formula & space group & functional & colour CIELAB (L*) & colour CIELAB (a*) & colour CIELAB (b*) & colour CIELAB (C*) \\
\hline
Ca$_2$Cu$_3$Ga$_4$ & No. 69 & r²SCAN & 85 & 3 & 3 & 5 \\
SrNiZrS3 & Cmcm & r²SCAN & 67 & 2 & 4 & 4 \\